IrV2 [I4/mmm] by DFT-PBEsol -> elastic Debye temperature θ_D 395.1 K